Calculated properties

## ZnSn3O4 (Pmm2)
DFT-LDA results
ΔEf: -1.3 eV atom⁻¹

## ScGaAlN3 (P3m1), (0001) in-plane biaxial strain of +1.5%, no out-of-plane cell relaxation
r2SCAN meta-GGA results
strain energy per atom: 7.971 meV per atom
mean biaxial stress (tension positive): 8.740 GPa

## ordered Mg0.25Cd0.75Se0.25Te0.25S0.5 (Amm2)
DFT (PBEsol) results
direction-averaged hole mass mh (harmonic mean): 0.309 m0
shear modulus (VRH average): 15.25 GPa
Hill-averaged Young's modulus: 41.65 GPa
maximum zone-centre phonon frequency ω_max of the modelled cell: 339.6 1/cm
MgCd3SeTe3–MgCd3SeS3 mixing energy (Amm2 endmembers as reference): 28.33 meV per atom
isotropic Poisson ratio (VRH): 0.365

## Sc3Ti3W2Zn4 (I4/mmm)
DFT-LDA results
magnetic moment per atom: 0.0 μ_B/atom